Computed values

According to r²SCAN, Al<sub>2</sub>Gd<sub>4</sub>O<sub>9</sub> (P2<sub>1</sub>/c, no. 14) (remark: the magnetic order is undecided) has a maximum local magnetic moment of 6.86 Bohr magnetons, a magnetization of 0.00 T and a FM stabilisation energy against the most favourable competing order of -3 meV per magnetic atom. At the r2SCAN+D4 level, Ta<sub>4</sub>SbSe<sub>2</sub> (I4/mmm, no. 139) (remark: the magnetic order is undecided) shows a maximum local magnetic moment of 0.22 Bohr magnetons, a magnetization of 0.00 T, a modulus of the electron spin polarization P(E<sub>F</sub>) of 0.00 % and a FM stabilisation energy against the most favourable competing order of -1 meV per magnetic atom.